Calculated properties

compound	case	functional	net spin moment of the cell [μB]	largest spin moment on one atom [μB]
cubic PbF$_2$	point defect Ag$_\text{Pb}$, 1 out of 8	DFT (PBEsol)	0.954	0.234